DFT results

compound	symmetry	case	functional	result
Ti₅Al₂C₃	No. 166	-1% biaxial strain in the (11-20) plane	r2SCAN	strain perpendicular to the (11-20) plane 0.422 %
Sc₂VAsO₈	No. 82	+2% uniaxial strain along [001], other dimensions held	PBEsol	conduction-band effective mass 3.34 mₑ